Calculated properties

Mn3O2S (Cc)
functional: GGA-PBE
average volume per atom: 15 Å³ per atom